DFT results

With HISS, we obtain for oxygen interstitial (O_i) in amorphous In-Ga oxide with In:Ga = 2:1 (where at net charge 0 the defect is a peroxide dumbbell, its two O ends bound to In at 2.10/2.12 Å and 2.27/2.33 Å respectively) (remark: a learned potential made the glass; not checked against measurements, and a related check on crystals missed; a single hole may be bound too weakly; one site in one model) an effective correlation energy U of -1.09 eV. With HISS, we obtain for self-trapped holes (a peroxide at charge +2) in amorphous In-Ga-Zn oxide (In:Ga:Zn = 2:1:1) (on atoms within a few Å of an O site at the top of the valence band, originally bonded to Zn at 1.98 Å, In at 2.15 Å, In at 2.17 Å, In at 2.32 Å) (remark: a learned potential made the glass; not checked against measurements, and a related check on crystals missed; a single hole may be bound too weakly; one site in one model; a lower form of another sort isn't counted) an effective correlation energy U of -1.21 eV. With r²SCAN, we obtain for a substitutional nitrogen impurity (N_O) in amorphous In-Ga-Zn-O of composition In:Ga:Zn = 2:3:1 (O site, first shell in the undefected cell: 2 Ga at 1.87, 2.04 Å + 2 In at 2.26, 2.41 Å) (remark: a learned potential made the glass; not checked against measurements, and a related check on crystals missed; a single hole may be bound too weakly; one site in one model; may include the glass's own relaxation) an effective correlation energy U of 0.28 eV. With HSE06, we obtain for a self-trapped hole center in the peroxide configuration (q = +2) in amorphous In-Ga-Zn oxide (3:2:1 cation ratio) (within a few Å of a VBM O site, initial bond lengths: O–Zn 1.89 and 1.95 Å, O–In 2.00 Å) (remark: a learned potential made the glass; not checked against measurements, and a related check on crystals missed; a single hole may be bound too weakly; one site in one model; a lower form of another sort isn't counted) an effective correlation energy U of -0.92 eV. Calculations on molecular O$_{2}$ at an interstitial site in a-In-Zn-O (In:Zn atomic ratio 5:1) (site bordering a void, geometry at charge 0: spin-triplet O$_{2}$, one O without metal bonds, the other with d(O–In) = 2.46 Å) with r²SCAN (remark: a learned potential made the glass; not checked against measurements, and a related check on crystals missed; one site in one model; in a larger cell the conduction band may take its electrons) yield an effective correlation energy U of 0.42 eV. With TASK, we obtain for oxygen vacancy near the a-HfO$_{2}$/a-In$_{2}$O$_{3}$ interface (6.5 Å from interface 2 in a-In$_{2}$O$_{3}$, coordinated by 4 In) (remark: one site in one model; not converged with the cell's size; a lower structure may be missing; the same calculation in HSE06 missed its lab check) an effective U for charge state +1 of -1.52 eV. Calculations on oxygen interstitial (O_i) in amorphous In-Ga oxide with In:Ga = 1:2 (site relaxing to an O–O peroxide dimer in the 0 charge state, with neighbors Ga at 1.95 Å and In at 2.36 Å on one end, Ga at 1.91 Å and In at 2.17 Å on the other) with HSE06 (relaxed in HSE06) (remark: a learned potential made the glass; not checked against measurements, and a related check on crystals missed; one site in one model; includes a lasting rearrangement of the glass) yield an effective correlation energy U of -0.28 eV. Calculations on oxygen interstitial in melt-quenched amorphous InGaZnO$_{4}$ (3 K/ps) (at a site where it rests at charge 0 as a peroxide ion, with O bonded to Ga at 1.89 Å, In at 2.19 Å, and O bonded to Zn at 1.96 Å, In at 2.25 Å, Ga at 2.33 Å) with DD-PBE0 (remark: a learned potential made the glass; not checked against measurements, and a related check on crystals missed; a single hole may be bound too weakly; one site in one model) yield an effective correlation energy U of -0.75 eV. Calculations on a-In-Ga-Zn-O (In:Ga:Zn = 5:1:3) containing an O_i defect (at a site where it rests at charge 0 as a peroxide ion, with O bonded to Zn at 2.02 Å, Zn at 2.10 Å, In at 2.23 Å, and O bonded to Zn at 2.00 Å, In at 2.31 Å) with DD-PBE0 (remark: a learned potential made the glass; not checked against measurements, and a related check on crystals missed; a single hole may be bound too weakly; one site in one model) yield an effective correlation energy U of -0.35 eV. Calculations on N_O in amorphous Ga-Zn oxide (Ga:Zn = 5:1) (O site, originally CN = 3 with r(O–Ga) = 1.85, 1.85, 1.89 Å) with DD-PBE0 (remark: a learned potential made the glass; not checked against measurements, and a related check on crystals missed; a single hole may be bound too weakly; one site in one model) yield an effective correlation energy U of -1.11 eV. With r²SCAN, we obtain for a Ga dangling bond (backed by three N) near the interface of Al2O3 on Al0.25Ga0.75N(0001) (0.8 Å into the Al0.25Ga0.75N from interface 1, the Ga face, (0001), of Al0.25Ga0.75N against Al2O3) (remark: one site in one model; the same calculation in HSE06 failed its lab check on Si and SiC) an effective U for charge state 0 of 0.51 eV. With HISS, we obtain for an interstitial O2 molecule in amorphous In-Ga-Zn oxide (In:Ga:Zn = 1:2:1) (at a site beside a void where it rests at charge 0 as a triplet O2 molecule, with O bonded to In at 2.59 Å, and O bonded to In at 2.45 Å) (remark: a learned potential made the glass; not checked against measurements, and a related check on crystals missed; one site in one model; includes a lasting rearrangement of the glass) an effective correlation energy U of 0.92 eV. Calculations on a near-interfacial O_i defect in a heterostructure of a-Al$_{2}$O$_{3}$ on bixbyite In$_{2}$O$_{3}$(001) (distance to interface 2 = 1.9 Å, in a-Al$_{2}$O$_{3}$, local coordination 2 Al + 1 In at q = +2, 4 Al at q = -2) with TASK (remark: one site in one model; the defect moves or rebonds away from this site; its depth differs with its charge; the same calculation in HSE06 missed its lab check) yield an effective U for charge state 0 of 1.55 eV and an effective U for charge state -1 of -0.05 eV. With DD-PBE0, we obtain for oxygen interstitial (O_i) in amorphous In-Zn oxide with In:Zn = 1:5 (at the position where it settles into a peroxide moiety at charge 0, one O threefold coordinated by Zn at 1.99, 2.01 and 2.30 Å, the other twofold at 1.96 and 2.05 Å) (remark: a learned potential made the glass; not checked against measurements, and a related check on crystals missed; a single hole may be bound too weakly; one site in one model) an effective correlation energy U of -1.05 eV. With r²SCAN, we obtain for a silicon monovacancy near the interface of HfO$_{2}$ with the (001) face of silicon (in Si, 3.1 Å from interface 1 (upper Si(001) face in contact with HfO$_{2}$), site coordinated by 4 Si) (remark: one site in one model; includes a wider rearrangement of the stack; the carrier is trapped on other atoms nearby; the same calculation in HSE06 missed its lab check) an effective U for charge state 0 of 0.29 eV. Calculations on a Si vacancy near the interface of SiO2 on 4H-SiC(11-20) (5.3 Å into the 4H-SiC from interface 2, at a site bonded to 4 C) with r²SCAN (remark: one site in one model; the same calculation in HSE06 missed its lab check) yield an effective U for charge state -2 of 0.49 eV and an effective U for charge state -3 of 0.44 eV.